Calculated properties

Within rev-vdW-DF2, ordered SnSe0.5S0.5 (Pm) (3/3 superlattice) (remark: doubtful) is found to have a hole effective mass (harmonic mean over directions) of 0.128 mₑ.

Within PBEsol, BiSbTe2Se2 (C2/m) (2 + 2 superlattice) is found to have a cell volume per atom of 32.1 Å3/atom.

Within HSE06, K2BiSbS2Te2 (P2_1/m) (2/2 superlattice) (remark: doubtful) is found to have a hole effective mass (harmonic mean over directions) of 0.881 mₑ.

Within rVV10, HfTaS2Se2 (Cm) is found to have a cell volume per atom of 22.6 Å3/atom.

Within r²SCAN, Co2AlGaGe2 (P21/c) (2 + 2 superlattice) is found to have an E_f of -0.18 eV/atom.

CuInSeS (Pmm2) (1 + 1 superlattice) was studied in PBEsol, where its bulk elastic modulus equals 70 GPa.

Within AM05, Cr2Rh (Fd-3m) (remark: doubtful: it includes the strain energy of another functional's geometry) is found to have an E_f of -0.01 eV/atom.

VNiGe (P-6m2) was studied in r²SCAN (remark: doubtful: two programs disagree under PBEsol), where its imaginary part of the refractive index at 589 nm equals 2.505.